Task: estimate the WC result for substitutional Nb on the vanadium site (Nb_V) (next to 8 Ni and 4 V) in orthorhombic Ni5V3 (Pbam) (1 out of 12).
Answer: average DOS within approximately ±0.4 eV of the Fermi level 1.043 states/eV per atom

Task: estimate the HSE06 hybrid DFT result for a neutral O interstitial defect (O_i) in tetragonal GaPt7Ca2P3 (I-4m2) (supercell of 26 atoms).
Answer: average DOS within approximately ±0.4 eV of the Fermi level 0.262 states/eV per atom

Q: What does DFT (PBEsol) give for LaIr3Ni2 (P6/mmm)?
A: The average DOS within approximately ±0.4 eV of the Fermi level is 0.910 states/eV per atom.

Task: estimate the DFT (PBEsol) result for a neutral missing Ga atom (v_Ga) (12-fold site) in triclinic Al3Ga4Ag (P-1) (supercell of 32 atoms).
Answer: average DOS within approximately ±0.4 eV of the Fermi level 0.401 states/eV per atom

Q: What does r2SCAN meta-GGA give for substitutional Au on the Pt site (Au_Pt) in orthorhombic PtFeRuV (Pmmm) (1 out of 8) (remark: doubtful)?
A: The average DOS within approximately ±0.4 eV of the Fermi level is 0.699 states/eV per atom, the spin polarisation near the Fermi level is -47.31 %, the total spin moment per cell is 19.38 μB and the maximum atom-resolved spin moment is 3.139 μB.

Task: estimate the HSE06 hybrid DFT result for cubic PbCuNb6 (Pm-3).
Answer: average DOS within approximately ±0.4 eV of the Fermi level 0.937 states/eV per atom and mixing energy relative to Nb3Cu and Nb3Pb in the Pm-3n structure 63.08 meV atom⁻¹

Q: What does r2SCAN meta-GGA give for substitutional Ag on the Ni site (Ag_Ni) (site 3 of 5) in tetragonal ZnNi12Sb3 (P4/mmm) (doped with 8.33% silver)?
A: The average DOS within approximately ±0.4 eV of the Fermi level is 0.748 states/eV per atom.

Task: estimate the MS1 result for Rh4InSn6 (I-42m).
Answer: average DOS within approximately ±0.4 eV of the Fermi level 0.364 states/eV per atom

Task: estimate the HSE06 hybrid DFT result for orthorhombic Zn3AgBa4 (Pmm2).
Answer: average DOS within approximately ±0.4 eV of the Fermi level 0.809 states/eV per atom

Task: estimate the MVS result for tetragonal Mo4TiHf3N4 (I4mm).
Answer: average DOS within approximately ±0.4 eV of the Fermi level 0.435 states/eV per atom

Task: estimate the r2SCAN meta-GGA result for substitutional B on the C site (B_C) (next to 3 Nb and 3 Zr) in rhombohedral Nb3ZrC4 (R-3m) (1 out of 16).
Answer: average DOS within approximately ±0.4 eV of the Fermi level 0.323 states/eV per atom

Task: estimate the r2SCAN+SOC result for substitutional Cd on the Mg site (Cd_Mg) in tetragonal Pt6MoMg (P4/mmm) (1 out of 4).
Answer: average DOS within approximately ±0.4 eV of the Fermi level 0.652 states/eV per atom

Task: estimate the HISS result for substitutional In on the Al site (In_Al) (next to 6 Al, 6 Ni and 2 Pt) in orthorhombic Al3Ni2Pt (Pmmm) (1 out of 12).
Answer: average DOS within approximately ±0.4 eV of the Fermi level 0.271 states/eV per atom

Q: What does HSE06 hybrid DFT give for substitutional Zr on the Ti site (Zr_Ti) (next to 5 C and 1 N) in tetragonal HfTiCN (P4mm) (1 out of 12)?
A: The average DOS within approximately ±0.4 eV of the Fermi level is 0.221 states/eV per atom.

Task: estimate the r2SCAN meta-GGA result for Li substituting for Ag in SrAgZn2In (C2) (1 in 5).
Answer: average DOS within approximately ±0.4 eV of the Fermi level 0.469 states/eV per atom

Task: estimate the HSE06 hybrid DFT result for rhombohedral ZnZr17O18 (R3).
Answer: average DOS within approximately ±0.4 eV of the Fermi level 0.204 states/eV per atom

Q: What does optB88-vdW give for substitutional As on the Se site (As_Se) (next to 3 W) in orthorhombic ReW3Se4Te4 (Imm2) (doped with 12.5% arsenic)?
A: The average DOS within approximately ±0.4 eV of the Fermi level is 0.378 states/eV per atom.

Q: What does r2SCAN meta-GGA give for a neutral missing Co atom (v_Co) (site 1 of 4) in orthorhombic Co4Ir2TaTi (Pmm2) (supercell of 32 atoms)?
A: The average DOS within approximately ±0.4 eV of the Fermi level is 0.933 states/eV per atom.

Task: estimate the DFT (PBEsol) result for a neutral Mo vacancy in TaMoC2 (P-3m1) (36-atom cell).
Answer: average DOS within approximately ±0.4 eV of the Fermi level 0.563 states/eV per atom

Task: estimate the mTASK result for a neutral Sn-on-Si antisite (site 4 of 4) in Sn3Si4 (C2/m) (42-atom cell).
Answer: average DOS within approximately ±0.4 eV of the Fermi level 0.004 states/eV per atom

Q: What does HSE06 hybrid DFT give for La substituting for Sc (site 1 of 2) in Sc3Te4 (Cmmm) (1 in 12)?
A: The average DOS within approximately ±0.4 eV of the Fermi level is 0.311 states/eV per atom.

Task: estimate the HSE06 hybrid DFT result for HfCuAl5 (P4/mmm).
Answer: average DOS within approximately ±0.4 eV of the Fermi level 0.351 states/eV per atom

Task: estimate the r2SCAN+SOC result for a neutral Cu-on-Al antisite in Rh2CuAl (P4/mmm) (32-atom cell).
Answer: average DOS within approximately ±0.4 eV of the Fermi level 0.869 states/eV per atom

Task: estimate the DFT (PBEsol) result for a neutral Ca vacancy (site 1 of 2) in Ca4HfNb3N8 (R-3m) (32-atom cell).
Answer: average DOS within approximately ±0.4 eV of the Fermi level 0.243 states/eV per atom

Task: estimate the DFT (PBEsol) result for tetragonal Pd4CaGe2 (P4_2/mnm).
Answer: average DOS within approximately ±0.4 eV of the Fermi level 0.455 states/eV per atom

Q: What does AM05 give for a neutral In interstitial (In_i) in tetragonal In2Ru (P4/mmm) (supercell of 24 atoms)?
A: The average DOS within approximately ±0.4 eV of the Fermi level is 0.547 states/eV per atom.

Task: estimate the r2SCAN-L result for monoclinic In2Pd7Ba3 (C2/m).
Answer: average DOS within approximately ±0.4 eV of the Fermi level 0.439 states/eV per atom

Q: What does r2SCAN meta-GGA give for a neutral Hf interstitial (Hf_i) in tetragonal ZnAgHf (P4/nmm) (supercell of 24 atoms)?
A: The average DOS within approximately ±0.4 eV of the Fermi level is 0.471 states/eV per atom.

Q: What does OFR2 give for substitutional Al on the Rh site (Al_Rh) in cubic Rh3Nb (Pm-3m) (doped with 8.33% aluminum)?
A: The average DOS within approximately ±0.4 eV of the Fermi level is 0.537 states/eV per atom.

Task: estimate the DFT (PBEsol) result for a neutral N interstitial defect (N_i) in orthorhombic Y3GeC (Cmcm) (supercell of 30 atoms).
Answer: average DOS within approximately ±0.4 eV of the Fermi level 0.602 states/eV per atom

Q: What does DFT-LDA give for a neutral In interstitial (In_i) in hexagonal In3La10Sb3 (P-62m) (supercell of 32 atoms)?
A: The average DOS within approximately ±0.4 eV of the Fermi level is 1.017 states/eV per atom.

Task: estimate the DFT (PBEsol) result for monoclinic Al5Cu2Ag (Cm).
Answer: average DOS within approximately ±0.4 eV of the Fermi level 0.293 states/eV per atom